Computed values

Sr$_{2}$Ni$_{3}$CuSi$_{2}$ in P3m1, no. 156, (0001) surface, Cu termination above Si / r2SCAN / E$_{vac}$ − E$_{F}$: 4.8 eV
gamma′-Fe$_{3}$PdN, (110) surface, FePdN termination above 2 Fe / r2SCAN / E$_{vac}$ − E$_{F}$: 4.2 eV